Within v2-sregTM, ordered Zr₀.₇₅Ti₀.₂₅Pd₃ [#164] is found to have a calculated Eg of 0.00 eV.

Within HSE, Mn₂Rb₃Br₇ [#139] (remark: not the ground state) is found to have a calculated Eg of 3.10 eV.

NpLi₄O₅ [#87] was studied in HISS, where its calculated Eg equals 5.02 eV.

The (110) surface of K3CrH6 [Fm-3m] (8.9 Å film) was studied in HSE12s, where its calculated Eg equals 3.65 eV.